Calculated properties

[HSE] low quartz (silicon dioxide), gallium–carbon defect pair (Ga_Si–C_Si), charge 0, spin 1/2, about C1 symmetry, nucleus: O with 2 Si at 1.60 to 1.62 Å, 2.58 Å from the atom with the most spin: isotropic hyperfine interaction with the oxygen-17 nucleus = -2.67 MHz, ¹⁷O anisotropic HFCC A_aniso (A∥ = A_iso + 2A_aniso) = -8.89 MHz, CQ(¹⁷O) = -5.28 MHz, η_EFG = 0.42, local spin population from Voronoi analysis = 0.045 electrons, Ns↑ − Ns↓ in the atom's PAW sphere = 0.001 electrons
[HSE] monoclinic HfO2 (P21/c), Mn on Hf's site, charge +1, spin 2, about C1 symmetry, nucleus: O with 3 Hf at 2.14 to 2.19 Å, 2.87 Å from the atom with the most spin (remark: the ground state is unsure): isotropic hyperfine interaction with the oxygen-17 nucleus = -12.7 MHz, ¹⁷O anisotropic HFCC A_aniso (A∥ = A_iso + 2A_aniso) = -29.7 MHz, CQ(¹⁷O) = -12.4 MHz, η_EFG = 0.07, local spin population from Voronoi analysis = 0.755 electrons, Ns↑ − Ns↓ in the atom's PAW sphere = 0.012 electrons